DFT results

HISS gives Zn on Si's site in alpha-quartz SiO2 (P3221) (net spin 1 μB at charge +1 and 0 μB at charge 0, in a metastable form at charge +1) (remark: it has rearranged away from the named sites; the same atoms are lower as another defect; one vibration describes it poorly; such values missed their lab check) a Huang–Rhys factor in charge state +1, starting from the geometry of charge state 0 of 60, an effective vibrational energy ħΩ of the charge +1 state along the +1/0 configuration coordinate of 19 meV, a Huang–Rhys factor in charge state 0, starting from the geometry of charge state +1 of 100, an effective vibrational energy ħΩ of the charge 0 state along the +1/0 configuration coordinate of 16 meV and a luminescence band width at 0 K for capture of an electron by the defect with charge +1 of 0.56 eV.